Calculated properties

At the CCSD(T)//ωB97X-D3(BJ) level, gaseous BH2F (name: fluoroborane) shows a vertical ionisation energy (VIE) of 12.80 eV and a first adiabatic ionization energy of 11.98 eV.
According to PBE0-D3(BJ)//ωB97X-D3(BJ), gaseous ReO3H (name: hydridotrioxorhenium) (remark: not checked against measurements) has a vertical ionisation energy (VIE) of 12.33 eV, an adiabatic ionization energy (AIE) including structural rearrangement of the cation of 9.78 eV, an EA_v of 1.42 eV, an EA_adiab of 1.71 eV and a vertical detachment energy of the anion of 2.17 eV.
According to ωB97M-V//ωB97X-D3(BJ), gaseous Rh(PF3)3 (name: tris(trifluorophosphine)rhodium) (remark: not checked against measurements) has a vertical ionisation energy (VIE) of 8.29 eV, a first adiabatic ionization energy of 7.32 eV, an EA_v of 2.23 eV, an EA_adiab of 3.15 eV and a vertical detachment energy of the anion of 4.12 eV.
According to ωB97M-V//ωB97X-D3(BJ), gaseous GaMe2(hfac) (name: (hexafluoroacetylacetonato)dimethylgallium) (remark: not checked against measurements) has a vertical ionisation energy (VIE) of 9.62 eV, a first adiabatic ionization energy of 9.03 eV, an EA_v of 1.33 eV, an EA_adiab of 1.94 eV and a vertical detachment energy of the anion of 2.45 eV.
According to ωB97M-V//ωB97X-D3(BJ), gaseous ZrClBr2 (name: dibromochlorozirconium) has a vertical ionisation energy (VIE) of 7.98 eV.
According to ωB97M-V//ωB97X-D3(BJ), gaseous RuS3 (name: ruthenium trisulfide) (remark: not checked against measurements) has a vertical ionisation energy (VIE) of 9.51 eV and an EA_v of 2.93 eV.
According to PBE0-D3(BJ)//ωB97X-D3(BJ), gaseous SiH3(NSi2H6) (name: trisilylamine (TSA)) (remark: not checked against measurements) has a vertical ionisation energy (VIE) of 9.44 eV and a first adiabatic ionization energy of 8.96 eV.
At the CCSD(T)//ωB97X-D3(BJ) level, gaseous Rh(CO)2(NO) (name: dicarbonyl(nitrosyl)rhodium) (remark: not checked against measurements; spin-contaminated) shows a vertical ionisation energy (VIE) of 8.90 eV, an EA_v of 1.44 eV, an EA_adiab of 1.74 eV and a vertical detachment energy of the anion of 1.96 eV.
At the B2GP-PLYP-D3(BJ)//ωB97X-D3(BJ) level, gaseous Si(OH)3 (name: trihydroxosilicon) (remark: not checked against measurements) shows a vertical ionisation energy (VIE) of 8.19 eV, a first adiabatic ionization energy of 6.68 eV, an EA_v of 0.59 eV, an EA_adiab of 1.24 eV and a vertical detachment energy of the anion of 2.11 eV.
At the PBE0-D3(BJ)//ωB97X-D3(BJ) level, gaseous YCl2Br (name: bromodichloroyttrium) (remark: not checked against measurements) shows a vertical ionisation energy (VIE) of 10.58 eV, a first adiabatic ionization energy of 10.01 eV, an EA_v of 1.50 eV, an EA_adiab of 1.59 eV and a vertical detachment energy of the anion of 1.75 eV.
At the r2SCAN-D4//ωB97X-D3(BJ) level, gaseous V(OMe)2 (name: dimethoxovanadium) (remark: not checked against measurements) shows a vertical ionisation energy (VIE) of 7.26 eV, a first adiabatic ionization energy of 7.17 eV, an EA_v of 0.10 eV, an EA_adiab of 0.13 eV and a vertical detachment energy of the anion of 0.13 eV.
According to B2GP-PLYP-D3(BJ)//ωB97X-D3(BJ), gaseous SeHI (name: hydridoiodoselenium) (remark: not checked against measurements) has a vertical ionisation energy (VIE) of 8.84 eV, a first adiabatic ionization energy of 8.84 eV and an EA_adiab of 1.90 eV.
According to ωB97M-V//ωB97X-D3(BJ), gaseous Nb(NtBu)Br (name: bromo(tert-butylimido)niobium) (remark: not checked against measurements) has a vertical ionisation energy (VIE) of 6.95 eV, a first adiabatic ionization energy of 6.79 eV, an EA_v of 1.09 eV, an EA_adiab of 1.48 eV and a vertical detachment energy of the anion of 1.77 eV.
According to CCSD(T)//ωB97X-D3(BJ), gaseous GeH3(CF3) (name: (trifluoromethyl)germane) (remark: not checked against measurements) has a vertical ionisation energy (VIE) of 12.04 eV and a first adiabatic ionization energy of 10.63 eV.
According to ωB97M-V//ωB97X-D3(BJ), gaseous CCl2BrI (name: bromodichloroiodomethane) has a vertical ionisation energy (VIE) of 9.72 eV.
At the CCSD(T)//ωB97X-D3(BJ) level, gaseous TeH (name: tellurium monohydride) (remark: not checked against measurements) shows a vertical ionisation energy (VIE) of 9.00 eV, a first adiabatic ionization energy of 9.00 eV, an EA_v of 1.99 eV and a vertical detachment energy of the anion of 2.00 eV.
At the B2GP-PLYP-D3(BJ)//ωB97X-D3(BJ) level, gaseous InCpMe2 (name: (cyclopentadienyl)dimethylindium) (remark: not checked against measurements) shows a vertical ionisation energy (VIE) of 7.99 eV, a first adiabatic ionization energy of 7.48 eV, an adiabatic EA (anion rearranges during geometry optimization) of 0.51 eV and a VDE of the anion after isomerisation of 1.44 eV.
According to B2GP-PLYP-D3(BJ)//ωB97X-D3(BJ), gaseous SiCl3(StBu) (name: (tert-butanethiolato)trichlorosilane) (remark: not checked against measurements) has a vertical ionisation energy (VIE) of 9.38 eV, a first adiabatic ionization energy of 8.96 eV, an adiabatic electron affinity EA_ad (anion fragments into a weakly bound complex) of 1.08 eV and a VDE of the anion (dissociated into weakly bound fragments) of 3.63 eV.
According to r2SCAN-D4//ωB97X-D3(BJ), gaseous GaH3(AsH3) (name: (arsine)trihydridogallium) (remark: not checked against measurements) has a vertical ionisation energy (VIE) of 9.98 eV, a first adiabatic ionization energy of 9.02 eV, an adiabatic electron affinity EA_ad (anion fragments into a weakly bound complex) of 0.70 eV and a VDE of the anion (dissociated into weakly bound fragments) of 2.56 eV.
At the ωB97M-V//ωB97X-D3(BJ) level, gaseous SbCl5 (name: antimony pentachloride) (remark: not checked against measurements) shows a vertical ionisation energy (VIE) of 11.51 eV, a first adiabatic ionization energy of 10.41 eV, an EA_v of 2.49 eV, an EA_adiab of 3.60 eV and a vertical detachment energy of the anion of 4.42 eV.
According to B2GP-PLYP-D3(BJ)//ωB97X-D3(BJ), gaseous IrCp(C2H4)(CO) (name: carbonyl(cyclopentadienyl)(ethylene)iridium) (remark: not checked against measurements) has a vertical ionisation energy (VIE) of 7.61 eV and a first adiabatic ionization energy of 7.32 eV.
According to CCSD(T)//ωB97X-D3(BJ), gaseous AlF2Br (name: bromodifluoroaluminium) has a vertical ionisation energy (VIE) of 11.83 eV and a first adiabatic ionization energy of 11.30 eV.
At the r2SCAN-D4//ωB97X-D3(BJ) level, gaseous Fe(chd)(CO)2 (name: dicarbonyl(1,3-cyclohexadiene)iron) (remark: not checked against measurements; the double hybrid and the other functionals disagree; a ground state's spin is unsure) shows a vertical ionisation energy (VIE) of 7.47 eV and an EA_adiab of 1.81 eV.
According to PBE0-D3(BJ)//ωB97X-D3(BJ), gaseous SnCl2(NEtMe) (name: dichloro(ethylmethylamido)tin) (remark: not checked against measurements) has a vertical ionisation energy (VIE) of 8.68 eV, an EA_v of 2.36 eV, an EA_adiab of 2.94 eV and a vertical detachment energy of the anion of 3.54 eV.